- amorphous SiO2 with 4.1 F per nm², surface Si atom (bonded to F and 3 O, and to N of the adsorbate; 1.4 Å below the adsorbate-free surface's top heavy atom) beside intact adsorbed NH3, coverage 0.69 per nm²: r2SCAN on r2SCAN+rVV10 geometries (remark: one small patch, and a learned potential made the glass; the surface is metastable, as it has a lower form) Bader charge of Si (ground state) 3.25 e, Bader charge of Si (with the core hole, counting its charge) 3.45 e
- clean Si$_{0.5}$Ge$_{0.5}$(100)-p(2×2) with buckled dimers, surface Si atom (bonded to 3 Ge, and to F of the adsorbate; 0.5 Å below the adsorbate-free surface's top heavy atom) beside reacted BF3 (split into BF2 (on Ge) and F (on Si)), coverage 0.82 per nm²: r2SCAN on r2SCAN+rVV10 geometries (remark: one random arrangement of the alloy; other products may be lower) Bader charge of Si (ground state) 1.10 e, Bader charge of Si (with the core hole, counting its charge) 0.42 e
- h-BN (P6$_{3}$/mmc), nearest-neighbor $\mathrm{Si_{B}}$–$\mathrm{N_{B}}$ pair, at the measured lattice, charge +1, atom: Si with 4 N at 1.66 to 1.94 Å, part of the defect: r2SCAN Bader charge of Si (ground state) 3.05 e
- bare β-Si3N4(0001), Si atom (bonded to 2 H and 2 N, and to N of the surface) of intact adsorbed SiH2(NHtBu)2, coverage 0.67 per nm²: r2SCAN on r2SCAN+rVV10 geometries (remark: the surface is metastable, as it has a lower form; partly dissociated, with a bond stretched by over 18%; at best metastable, as a reacted form is lower) Bader charge of Si (ground state) 2.84 e, Bader charge of Si (with the core hole, counting its charge) 2.30 e, adsorbate's gain of Bader electrons with the core hole (which overstates the charge transfer) 0.38
- hydroxylated hexagonal La2O3(0001), with 10.0 OH per nm², Si atom (in Cl5Si2; bonded to 2 Cl and Si, and to O of the surface) of the adsorbed product of the step O-H* + Si2Cl6 → O-Si(SiCl3)Cl2* + HCl (SiCl3 = trichlorosilyl), coverage 0.83 per nm²: r2SCAN on r2SCAN+rVV10 geometries (remark: one of several forms of this termination; the surface is metastable, as it has a lower form; the product may have lower forms; a little less sure, as it converged slowly) Bader charge of Si (with the core hole, counting its charge) 1.62 e, adsorbate's gain of Bader electrons with the core hole (which overstates the charge transfer) 0.32
- Si(110), with one H on each top Si atom, surface Si atom (bonded to 3 Si, and to O and Ru of the adsorbate; 2.0 Å below the adsorbate-free surface's top heavy atom) beside reacted RuO4 (split into HO3Ru (with H from the slab, on Si) and O (on Si)), coverage 0.80 per nm²: r2SCAN on r2SCAN+rVV10 geometries (remark: other products may be lower) Bader charge of Si (ground state) 1.01 e, Bader charge of Si (with the core hole, counting its charge) 0.03 e
- zircon-type HfSiO$_{4}$, nearest-neighbor $\mathrm{Si_{Hf}}$–$\mathrm{Si_{Hf}}$ pair, charge 0, atom: Si with 5 O at 1.69 to 1.88 Å, part of the defect: r2SCAN Bader charge of Si (ground state) 3.22 e, change in the Bader charge of Si (from the perfect crystal) 0.03 e
- bare C54-phase TiSi$_{2}$(001), surface Si atom (bonded to Si and 4 Ti, and to Hf of the adsorbate; 0.2 Å below the adsorbate-free surface's top heavy atom) beside intact adsorbed HfCp(NMe2)3, coverage 0.64 per nm²: r2SCAN on r2SCAN+rVV10 geometries (remark: the thin slab distorts; the surface is metastable, as it has a lower form; partly dissociated, with a bond stretched by over 18%; at best metastable, as a reacted form is lower) Bader charge of Si (ground state) -0.67 e, Bader charge of Si (with the core hole, counting its charge) -1.19 e
- Ru(0001), with a quarter layer of O in hcp hollows (2×2), Si atom (in a molecule with no bond to the surface; bonded to O and 3 C) of intact adsorbed SiMe3(OMe), coverage 0.99 per nm²: r2SCAN on r2SCAN+rVV10 geometries (remark: the hole is probably overscreened in this small cell) Bader charge of Si (with the core hole, counting its charge) 2.17 e, adsorbate's gain of Bader electrons with the core hole (which overstates the charge transfer) 0.32
- Ni$_{2}$Al$_{3}$ (P$\bar{3}$m1), $\mathrm{Si_{Ni}}$: r2SCAN Bader charge of Si -1.94 e, magnetic moment of Si 0 μB, relaxation volume 5.8 Å³, shortest Si-Al distance 2.50 Å, shortest Si-Ni distance 2.56 Å
- Au (Fm-3m), Si on Au's site at the coherent twin boundary on (111): r2SCAN (VASP) Bader charge of Si (on the site nearest the fault plane) 0.6 e, shortest Si-Au distance (on the site nearest the fault plane) 2.879 Å, displacement of Si off its site (on the site nearest the fault plane) 0.00 Å, Bader charge of Si (far from the fault) 0.6 e, shortest Si-Au distance (far from the fault) 2.878 Å, displacement of Si off its site (far from the fault) 0.00 Å
- NbC (Fm$\bar{3}$m), vacancy-assisted Si migration, on C's site, paired with a vacancy of C: r2SCAN Bader charge of Si (in the lowest state) -0.98 e, magnetic moment of Si (in the lowest state) 0 μB, relaxation volume (in the lowest state) 10.6 Å³, shortest Si-Nb distance (in the lowest state) 2.38 Å